Within LAK on r2SCAN geometries, a Zn atom (bonded to 5 O; 2.95 Å from the defect) at interstitial H (charge -1; as a hydroxyl; nearest metals Zn at 2.5 Å, In at 2.6 Å, In at 2.6 Å, Ga at 2.6 Å and In at 2.9 Å) in amorphous 3:1:1 indium-gallium-zinc oxide (remark: such values missed their lab check; a learned potential made the glass; metals trap two of the electrons, and in HSE06 such forms are almost never as stable as charge +1; includes a lasting rearrangement of the glass) is found to have a quadrupole coupling C_Q of ⁶⁷Zn of -22.7 MHz.
aqueous-phase [Co(H2PO4)2(H2O)4]+ (octahedral, singlet, ligand bound by 2 phosphoryl O, protonated at phosphoryl O ×4; ligand, in any protonation state: phosphate) was studied in B3LYP-D4/C-PCM with 12 explicit outer waters, where its mean bond length from Co to the ligand's phosphoryl O equals 1.889 Å, its mean bond length from Co to water equals 1.930 Å, its number of hydrogen bonds donated to the outer waters equals 8 and its number of hydrogen bonds accepted from the outer waters equals 4.
Cl on the C site in 3C-silicon carbide (space group F-43m) (charge state +1) was studied in PBEsol (partly with r2SCAN force constants) + T-matrix (remark: not checked against measurements; the defect's scattering is probably a little low; a charged defect's resonance can depend on the cell's size; from a small supercell, whose images affect the defect strongly), where its lowest resonant phonon-scattering frequency (sharp or broad, from the scattering phase shifts) equals 5.7 THz.
the Sc_Ru defect 0.2 Å beneath the CsCl-type RuSi(110) surface with mixed Ru/Si termination was studied in rev-vdW-DF2 (remark: this method missed its lab check on pure metals), where its substitution energy (Sc taken from solid Sc, Ru returned to solid Ru) equals -0.92 eV and its segregation energy (from the like site 4.2 Å deep, negative if this site is favored) equals -2.12 eV.
a Ge dangling bond (backed by three O) with added Cl near the interface of GeO2 on Ge(001) (3.6 Å into the amorphous GeO2 from interface 2) was studied in HISS (remark: one site in one model; shallow levels aren't counted; a lower structure may be missing), where its stable charge across the gap of Ge equals 0.00 e.
Within HSE06 on r2SCAN geometries, an O atom (neighbours Ga at 1.85 Å (which has 4 O), In at 2.15 Å (5 O), In at 2.22 Å (6 O), In at 2.23 Å (5 O); 1.47 Å from the defect) at an O vacancy (charge +2; the missing O was bonded to 3 In and 1 Ga; nearest metals In at 2.0 Å, In at 2.1 Å, Ga at 2.3 Å, In at 2.5 Å and Ga at 3.3 Å) in amorphous In-Ga oxide (In:Ga = 1:1) (remark: such values missed their lab check; a learned potential made the glass) is found to have a quadrupole coupling C_Q of ¹⁷O of 1.60 MHz and a field-gradient asymmetry η of 0.45.
V_N near the Si2N2O/Si(001) interface (depth 2.4 Å in a-Si2N2O from interface 1, site with 3 Si bonds, Fermi level at the Si valence-band maximum, referenced to N2 molecules) was studied in hybrid DFT (HSE06) (remark: one site in one model; the defect moves or rebonds away from this site; not checked against measurements), where its formation energy (charge +1) equals 2.43 eV.
Within DFT (r2SCAN), a Ga atom (bonded to 5 O; to 4 O without the defect; 2.84 Å from the defect) at an O vacancy (charge +2; the missing O was bonded to 3 Ga; nearest metals Ga at 2.4 Å, Ga at 2.8 Å, Ga at 2.9 Å, Ga at 3.2 Å and Ga at 3.3 Å) in amorphous 1:4:1 indium-gallium-zinc oxide (remark: not checked against measurements; a learned potential made the glass; includes a lasting rearrangement of the glass; without the cell's charged background, about 0.2 eV higher per unit of positive charge; with the core hole its sign may differ) is found to have an initial-state Ga 1s binding-energy shift (relative to its element's mean in the defect-free film) of -0.06 eV and an initial-state Ga 1s binding-energy shift (relative to the same atom without the defect) of -0.06 eV.
the vapor-phase conversion of RhCl3 into RhCl5 via Cl2 oxidative addition was studied in r2SCAN-D4//ωB97X-D3(BJ) (remark: the same calculation in ωB97M-V missed its lab check on transition metals' reaction enthalpies; a ground state's spin is unsure; the path may end in a higher isomer of the product), where its reaction enthalpy at 298 K equals -92.4 kJ/mol.
P diffusion along the Σ7 (321)[-111] symmetric tilt grain boundary in fcc Ir was studied in DFT-PBEsol (remark: the same calculation in r2SCAN missed its lab check), where its activation energy including any defect formation (along [-111]) equals 1.94 eV, its activation energy including any defect formation (along [1-45]) equals 2.62 eV, its activation energy in the easiest direction minus the bulk's equals -0.65 eV and its activation energy in the easiest direction minus the bulk's, plus the segregation energy equals -2.59 eV.
amorphous Ru50Nb50 (a-Ru50Nb50) (quenched from the melt, no thermal motion) was studied in r2SCAN + Kubo-Greenwood on PBEsol geometries (remark: this method missed its lab check on glasses; a learned potential made the glass), where its residual resistivity equals 123 μΩ cm.
Within HSE06 ΔSCF, a Si atom (bonded to 1 H at 1.67 Å, 3 Si at 2.34 Å and 1 Ge at 2.59 Å; bonded to the added H; 7.8 Å into the Si0.75Ge0.25 from the other interface) at interstitial H (charge -1; 7.7 Å into the Si0.75Ge0.25 from the interface) in a stack of pseudomorphic Si/Si0.75Ge0.25(001) (remark: atoms' shifts narrowly missed their lab check; one small model of the interface; the frozen core made Si's shifts 12% too large in test molecules) is found to have a core-level Si 2p binding-energy shift (relative to the same atom without the defect) of -0.43 eV.
A primary knock-on oxygen atom in IGZO (layered, Ga/Zn-ordered structure, axes b < a < c, bonded to 3 In and 1 Zn, 182-atom cell at 0 K, kicked along [0.54 -0.85 1], 38° from pointing at a bonded neighbour, on a line that passes 0.7 Å from the O atom 4.7 Å ahead, one trajectory after a recoil of 18.8 eV) was studied in r2SCAN molecular dynamics (remark: may be off, as a trajectory didn't conserve energy well), where its kinetic energy of the struck atom (at 2.99 fs) equals 17.25 eV, its kinetic energy of the struck atom (at 3.74 fs) equals 16.34 eV, its kinetic energy of the struck atom (at 6.04 fs) equals 12.54 eV, its kinetic energy of the struck atom (at 8.54 fs) equals 9.40 eV, its kinetic energy of the struck atom (at 12.49 fs) equals 9.27 eV and its kinetic energy of the struck atom (at 18.91 fs) equals 7.27 eV.
Within PBEsol on HSE06 geometries, a defect pair of F on the O site and Y on the Zr site in HZO (space group Pc) (polar orthorhombic phase, Hf and Zr in alternate (001) planes, charge -1, spin 1/2, on the O site with 1 Hf and 2 Zr at a mean 2.11 Å, about C1 symmetry, nucleus: O with 2 Hf at 2.14 to 2.18 Å and 2 Zr at 2.14 to 2.18 Å, 2.18 Å from the atom with the most spin) (remark: this charge is never the stable one) is found to have an isotropic ¹⁷O hyperfine coupling a of 0.09 MHz, an axial ¹⁷O hyperfine coupling b (A∥ = a + 2b) of -5.73 MHz, a quadrupole coupling eQVzz/h of ¹⁷O of -0.77 MHz and a net spin on the atom (in its Voronoi cell) of 0.073 electrons.
F on N's site next to Li on Ga's site in wurtzite GaN (space group P63mc) (charge +1, spin 1/2, about Cs symmetry, nucleus: F with 1 Li at 2.07 Å and 3 Ga at 2.13 to 2.26 Å, part of the defect, 3.42 Å from the atom with the most spin) was studied in r2SCAN on HSE06 geometries, where its net spin on the atom (in its Voronoi cell) equals 0.001 electrons.
Within TASK, N_O with added H near the a-Al2O3/a-InGaZn4O7 interface (at a depth of 2.2 Å in amorphous InGaZn4O7 from interface 1) (remark: one site in one model; a metastable level in HSE06; the glass itself may hold the carrier; the passivant doesn't stay bonded at the defect; its depth differs with its charge; the same calculation in HSE06 missed its lab check) is found to have a transition level above valence band of amorphous InGaZn4O7 (+1/0) of 0.38 eV.
Within r2SCAN with half a core hole, an O atom (neighbours Zn at 1.94 Å (which has 4 O), Zn at 1.96 Å (4 O), In at 2.10 Å (5 O), Zn at 2.15 Å (4 O)) in amorphous In-Zn mixed oxide with a molar In-to-Zn ratio of 1:3 (defect-free, melt-quenched sample 6, broadened by 1 eV, energy scale aligned to the experimental peak of ZnO) (remark: not checked against measurements; a learned potential made the glass) is found to have a peak cross-section of the O K-edge absorption (1st of 3 peaks) of 1.18 Mb, a peak cross-section of the O K-edge absorption (2nd of 3 peaks) of 1.13 Mb and a peak cross-section of the O K-edge absorption (3rd of 3 peaks) of 0.61 Mb.
An O atom (of a hydroxyl; neighbours Zn at 1.99 Å (which has 4 O), In at 2.16 Å (6 O), Ga at 2.30 Å (5 O); H at 0.973 Å; 0.97 Å from the defect) at interstitial H (charge +1; as a hydroxyl; nearest metals Zn at 2.5 Å, In at 2.7 Å, Ga at 2.8 Å, Ga at 3.0 Å and In at 3.1 Å) in amorphous 3:1:2 indium-gallium-zinc oxide (1 eV broadening applied, energy calibrant: measured ZnO peak) was studied in r2SCAN with half a core hole (remark: such values missed their lab check; a learned potential made the glass; the structure isn't a minimum in HSE06), where its onset of the O K-edge absorption (where the cross-section reaches 0.25 Mb) equals 533.99 eV, its centroid of the O K-edge absorption (over 528 to 548 eV) equals 539.89 eV and its peak energy of the O K-edge absorption (the only peak) equals 539.8 eV.
Interstitial F diffusion in tetragonal tungsten disilicide (space group I4/mmm) (along the fastest axis, which lies in the (001) plane, F2 pressure of 1 bar, dilute-solution approximation, ignoring compound phases) was studied in RPBE + harmonic transition-state theory on rescaled r2SCAN geometries and vibrations (remark: not checked against measurements), where its log10 of the permeability in atoms/(m s) (100 °C) equals -28.8, its log10 of the permeability in atoms/(m s) (400 °C) equals -8.0 and its log10 of the permeability in atoms/(m s) (800 °C) equals 1.8.
Within DFT (r2SCAN), a defect pair of B on the Mg site and F on the O site in magnesium oxide (charge -1, C1 but nearly Cs symmetry, atom: the defect's F, with 4 Mg as neighbours) is found to have an on-site force constant (stiffest axis, with all other atoms held) of 15.6 eV/Å², an on-site force constant (middle axis, with all other atoms held) of 10.4 eV/Å² and an on-site force constant (softest axis, with all other atoms held) of 4.13 eV/Å².
The reaction Si-N + HCl → Si-Cl + H-N of one molecule with one Si-N bond in hydrogenated amorphous silicon carbonitride (a-SiCN:H, 21 at.% H, Si46N32C26H28 cell) (one representative 1.73 Å bond, attacked Si coordinated by 2 N and 2 C, leaving N by 3 Si at 121° and 122° to that bond) was studied in PBE0-D3(BJ) on r2SCAN+rVV10 geometries (remark: not checked against measurements; the glass is a bond-switching model; this glass's gap and easiest reactions may be those of defects), where its energy of the molecule beside the bond before it reacts (relative to the free gas and the empty glass) equals 0.81 eV.
Within hybrid DFT (HSE06), Rh on the Ga site in beta-gallium oxide (Ga site, CN = 6 (O), d_avg = 2.00 Å, M = 2 μB (q = +2), 1 μB (q = +1)) is found to have a mass-weighted displacement ΔQ between the charge states (+2/+1) of 1.47 amu^½ Å and a largest displacement of an atom between the charge states (+2/+1) of 0.07 Å.
oxidation of the Si-H bond of SiH2(GeH3)-H (SiGe cluster model) by H2O2(aq) with F⁻(aq) (+3 explicit H2O, [preassociated etchant] = 1 M, stepwise oxidation) was studied in r2SCAN-D4/SMD//B3LYP-D4 (remark: this method missed its lab check), where its Gibbs energy of the reactant complex relative to the separated reactants (25 °C) equals 25.7 kJ/mol, its Gibbs energy of the first transition state relative to the separated reactants (Si-O forms and 2 H transfers, 25 °C) equals 64.2 kJ/mol, its Gibbs energy of the intermediate relative to the separated reactants (adduct, 25 °C) equals 62.6 kJ/mol, its Gibbs energy of the second transition state relative to the separated reactants (H-O forms, Si-H breaks, O-O breaks and H transfer, 25 °C) equals 77.9 kJ/mol and its Gibbs energy of the product complex relative to the separated reactants (25 °C) equals -393.7 kJ/mol.
Within PBE0-D3(BJ)/SMD//B3LYP-D4, the aqueous oxidation of the Ge-Ge bond of GeH-Ge at a corner of a ten-atom cage cut from germanium and capped with H, as on a (111) face (a cluster model of germanium) by HO2⁻ (stepwise oxidative pathway, 1 M etchant, 3 added explicit waters) (remark: this method missed its lab check; ωB97M-V's barriers for Ge and SiGe are far above those from measured etch rates) is found to have a Gibbs energy barrier at 25 °C (largest rise from the reactants or any minimum reached first) of 108.7 kJ/mol and a log10 of the Eyring rate per bond in s⁻¹ (25 °C, 1 mol/L of etchant) of -6.3.